Simulation summary

OFR2 gives the Ga$_\text{Zn}$ defect (12-fold site) in Zn$_3$Hf$_3$N (Fd$\bar{3}$m, No. 227) (substituted fraction x = 1/12) a density of states within about 0.4 eV of the Fermi level of 0.570 states/eV per atom.
HSE06 gives the Zn$_\text{Cu}$ defect in CuHf$_4$P (P4/mcc, No. 124) (substituted fraction x = 1/4) a density of states within about 0.4 eV of the Fermi level of 0.633 states/eV per atom.